| compound | case | theory | remark | result |
|---|---|---|---|---|
| HfSiO<sub>4</sub> (amorphous) | reaction Si-O + NH3 → Si-NH2 + H-O of one molecule with one Si-O bond, at one 1.6 Å bond picked for a low transition state, with the attacked Si bonded to 4 O, and the leaving O to 2 Si at an angle of 130° to the bond, before the molecule comes | r2SCAN+rVV10 | a learned potential made the glass | QTAIM charge of the attacked Si center 3.25 e; AIM charge on the departing oxygen atom -1.63 e |
| fluorosilicate glass (SiOF) with 7 atomic percent fluorine (model composition Si<sub>36</sub>F<sub>8</sub>O<sub>68</sub>) | reaction Si-O + H2S → Si-SH + H-O of one molecule with one Si-O bond, at one 1.63 Å bond picked for a low transition state, with the attacked Si bonded to 4 O, and the leaving O to 2 Si at an angle of 132° to the bond, before the molecule comes | r2SCAN+rVV10 | the glass is a bond-switching model | QTAIM charge of the attacked Si center 3.28 e; AIM charge on the departing oxygen atom -1.62 e |
| amorphous silicon oxycarbide with 9% C and no H (modelled as Si42C10O64) | reaction Si-O + CH3OH → Si-OCH3 + H-O of one molecule with one Si-O bond, at one 1.67 Å bond picked for a low transition state, with the attacked Si bonded to 4 O, and the leaving O to 2 Si at an angle of 133° to the bond, in the product | r2SCAN+rVV10 | the glass is a bond-switching model | QTAIM charge of the attacked Si center 3.26 e; AIM charge on the departing oxygen atom -1.48 e; QTAIM charge of the molecule's O atom -1.40 e; Bader charge on the transferred H atom 0.68 e |
| silicon-rich a-SiN:H ([H] = 13 at.%, cell composition Si<sub>52</sub>N<sub>56</sub>H<sub>16</sub>) | reaction Si-Si + NH3 → Si-NH2 + H-Si of one molecule with one Si-Si bond, at one 2.34 Å bond picked as typical, with the attacked Si bonded to 3 N and 1 Si, and the leaving Si to 2 N and 2 Si at angles of 98°, 118° and 121° to the bond, in the product | r2SCAN+rVV10 | the glass is a bond-switching model; other bonds change too | QTAIM charge of the attacked Si center 3.10 e; AIM charge on the departing silicon atom 2.44 e; QTAIM charge of the molecule's N atom -1.72 e; Bader charge on the transferred H atom -0.69 e |
| amorphous SiOCN with 11 at.% H (Si<sub>40</sub>O<sub>40</sub>N<sub>18</sub>C<sub>10</sub>H<sub>14</sub> model) | reaction Si-O + CH3OH → Si-OCH3 + H-O of one molecule with one Si-O bond, at one 1.62 Å bond picked as typical, with the attacked Si bonded to 2 O and 2 N, and the leaving O to 2 Si at an angle of 130° to the bond, with the molecule beside it, before it reacts | r2SCAN+rVV10 | the glass is a bond-switching model | QTAIM charge of the attacked Si center 3.18 e; AIM charge on the departing oxygen atom -1.63 e; QTAIM charge of the molecule's O atom -1.22 e; Bader charge on the transferred H atom 0.62 e |
| Y<sub>2</sub>Si<sub>2</sub>O<sub>7</sub> (amorphous) | reaction Si-O + NH3 → Si-NH2 + H-O of one molecule with one Si-O bond, at one 1.64 Å bond picked as typical, with the attacked Si bonded to 4 O, and the leaving O to 2 Si and 1 Y at angles of 101° and 121° to the bond, before the molecule comes | r2SCAN+rVV10 | a learned potential made the glass | QTAIM charge of the attacked Si center 3.22 e; AIM charge on the departing oxygen atom -1.66 e |
| amorphous SiOₓ with x = 1.5 (modelled as Si44O66) | reaction Si-Si + H2 → Si-H + H-Si of one molecule with one Si-Si bond, at one 2.36 Å bond picked for a low transition state and for a low product, with the attacked Si bonded to 2 O and 2 Si, and the leaving Si to 2 O and 2 Si at angles of 100°, 101° and 108° to the bond, before the molecule comes | r2SCAN+rVV10 | the glass is a bond-switching model | QTAIM charge of the attacked Si center 1.43 e; AIM charge on the departing silicon atom 1.66 e |
| amorphous SiBCN with 8 at.% H (Si<sub>28</sub>B<sub>24</sub>N<sub>54</sub>C<sub>8</sub>H<sub>10</sub> model) | reaction Si-N + HBr → Si-Br + H-N of one molecule with one Si-N bond, at one 1.78 Å bond picked for a low transition state, with the attacked Si bonded to 3 N and 1 C, and the leaving N to 3 Si at angles of 107° and 119° to the bond, before the molecule comes | r2SCAN+rVV10 | the glass is a bond-switching model | QTAIM charge of the attacked Si center 2.99 e; AIM charge on the departing nitrogen atom -2.30 e |